As2Se3 (amorphous), one CO molecule, at one cell's lowest site, centred 2.7 Å from the nearest atom of the undisturbed glass, closest contact C to As 2.76 Å; PBE0-D3(BJ) on r2SCAN+rVV10 geometries (remark: not checked against measurements; a learned potential made the glass); solution energy E_sol (gas-phase reference, negative = bound) -0.19 eV
ZrN (space group Fm-3m), interstitial Cd; optB86b-vdW on r2SCAN geometries (remark: not checked against measurements; it pushes an atom of N off its site); E_sol(Cd) vs. bulk Cd 11.43 eV
AlSc (space group Pm-3m, cubic), B_i, most stable site, B next to 2 Al and 4 Sc, B taken from α-rhombohedral B; r2SCAN (remark: not checked against measurements); heat of solution without zero-point correction 0.96 eV
Ta4N5 (space group I4/m, tetragonal), O trapped at a vacancy of N, the lowest of the inequivalent N sites, O next to 5 Ta and 1 N, including the vacancy's formation, O taken from H2O with release of H2, removed N referred to the pure element; r2SCAN+rVV10 on rescaled r2SCAN geometries (remark: not checked against measurements); heat of solution without zero-point correction 1.08 eV; solution energy E_sol with r²SCAN ZPE 0.85 eV
an extra Ir atom in amorphous ZnSnO3, charge +3, Fermi level at mid-gap, mean over cells' lowest sites; PBEsol on r2SCAN geometries (remark: not checked against measurements; a learned potential made the glass; an electronic state is unsure); solution energy with bulk iridium as the reference state 0.24 eV; dissolution energy with respect to a free Ir atom -8.13 eV
Pd2Si (space group P-62m, hexagonal), Au_i; RPBE on r2SCAN geometries (remark: not checked against measurements); E_sol(Au) vs. bulk Au 0.62 eV
AlNi (space group Pm-3m, cubic), Cd_Al, rich limits set by the pure elements or spontaneous vacancies, ignoring other compounds; r2SCAN (remark: not checked against measurements); dissolution energy of Cd from bulk Cd (Ni-rich) 0.54 eV; dissolution energy of Cd from bulk Cd (Al-rich) 1.59 eV
excess Ti atom in non-crystalline HfSiO4, charge +4, Fermi level at mid-gap, mean over cells' lowest sites; HSE06 on r2SCAN geometries (remark: not checked against measurements; a learned potential made the glass); dissolution energy with respect to a free Ti atom -6.22 eV
excess Pt atom in non-crystalline Si2N2O, charge 0, mean over cells' lowest sites; PBEsol on r2SCAN geometries (remark: not checked against measurements; a learned potential made the glass; the guest binds to a flaw of the glass in some cells); solution energy with bulk platinum as the reference state 1.40 eV; dissolution energy with respect to a free Pt atom -5.02 eV
NiSi (space group Pnma, orthorhombic), I trapped at a vacancy of Ni, I next to 5 Ni and 4 Si, one Si atom moved from its own site to a site of Ni, including the vacancy's formation, I taken from I2 gas, removed Ni referred to the pure element; RPBE on rescaled r2SCAN geometries (remark: not checked against measurements); heat of solution without zero-point correction 6.42 eV; solution energy E_sol with r²SCAN ZPE 6.44 eV
TiRu (space group Pm-3m, cubic), Ni_Ru; RPBE on r2SCAN geometries (remark: not checked against measurements); heat of solution of nickel (references: bulk Ni and bulk Ru) 1.04 eV
MoSi2 (space group I4/mmm, tetragonal), Cd_Mo, rich limits set by the pure elements or spontaneous vacancies, ignoring other compounds; r2SCAN (remark: not checked against measurements; may not be converged with the cell's size); dissolution energy of Cd from bulk Cd (Mo-rich) 5.25 eV; dissolution energy of Cd from bulk Cd (Si-rich) 3.84 eV
zirconium carbide (space group Fm-3m), Mn substituting for C, chemical potentials bounded by the elemental phases or spontaneous vacancy formation, competing compounds not considered; PBEsol on r2SCAN geometries (remark: not checked against measurements); dissolution energy of Mn from bulk Mn (Zr-rich) 4.97 eV; dissolution energy of Mn from bulk Mn (C-rich) 5.94 eV
additional W atom in carbon-doped oxide (SiCOH) with one methyl per Si atom, charge 0, mean over cells' lowest sites; r2SCAN (remark: not checked against measurements; the glass is a bond-switching model); solution energy with bulk tungsten as the reference state 4.83 eV; dissolution energy with respect to a free W atom -3.10 eV
excess Ga atom in non-crystalline Y2O3, charge 0, mean over cells' lowest sites; r2SCAN (remark: not checked against measurements; a learned potential made the glass; the glass settled further in some cells); solution energy with bulk gallium as the reference state 1.57 eV; dissolution energy with respect to a free Ga atom -1.27 eV
Al3Ni2 (space group P-3m1, trigonal), vanadium incorporated on the Al sublattice, the lowest of the inequivalent sites; r2SCAN (remark: not checked against measurements); heat of solution of vanadium (references: bulk V and bulk Al) 1.58 eV
Ta4N3 (space group I4/mmm, tetragonal), Cu_N, vacancy-ordered rock-salt structure, the lowest of the inequivalent sites; r2SCAN (remark: not checked against measurements; the ideal crystal is unstable in this method); defect formation energy of dissolved Cu, chemical potentials set by bulk Cu and N2 5.63 eV
ScAl3 (space group Pm-3m, cubic), Ca_Al, rich limits set by the pure elements or spontaneous vacancies, ignoring other compounds; RPBE on r2SCAN geometries (remark: not checked against measurements); dissolution energy of Ca from bulk Ca (Al-rich) 1.96 eV; dissolution energy of Ca from bulk Ca (Sc-rich) 1.38 eV
an extra Fe atom in organosilicate glass (SiCOH) with one methyl group to each Si, charge +1, Fermi level at mid-gap, mean over cells' lowest sites; r2SCAN+rVV10 on r2SCAN geometries (remark: not checked against measurements; the glass is a bond-switching model); solution energy with bulk iron as the reference state 3.09 eV; dissolution energy with respect to a free Fe atom -1.80 eV
excess Li atom in non-crystalline TaC, relaxed from the largest voids, mean over sites; PBEsol on r2SCAN geometries (remark: not checked against measurements; a learned potential made the glass; the glass settled further at some sites; an estimate, as the glass settled further at some sites); solution energy with bulk lithium as the reference state -1.16 eV
an extra Pd atom in amorphous Si3N4, charge -1, Fermi level at mid-gap, mean over cells' lowest sites; r2SCAN+rVV10 on r2SCAN geometries (remark: not checked against measurements; a learned potential made the glass; the guest binds to a flaw of the glass in some cells; charge or spin leaves the guest in some cells; the glass settled further in some cells); solution energy with bulk palladium as the reference state 1.58 eV; dissolution energy with respect to a free Pd atom -2.86 eV
amorphous Y2Si2O7, one Ar atom, at one cell's lowest site, centred 2.44 Å from the nearest atom of the undisturbed glass, closest contact Ar to O 2.68 Å; r2SCAN+rVV10 (remark: not checked against measurements; a learned potential made the glass); solution energy E_sol (gas-phase reference, negative = bound) 0.57 eV; zero-point energy correction to the solution energy 0.03 eV
Mo2C (space group Pbcn), Si on C's site; r2SCAN (remark: not checked against measurements); Si impurity formation energy, referenced to bulk Si and diamond 3.18 eV
excess Ni atom in non-crystalline La2O3, charge +2, Fermi level at mid-gap, mean over cells' lowest sites; r2SCAN (remark: not checked against measurements; a learned potential made the glass; the glass settled further in some cells); solution energy with bulk nickel as the reference state 0.68 eV; dissolution energy with respect to a free Ni atom -3.92 eV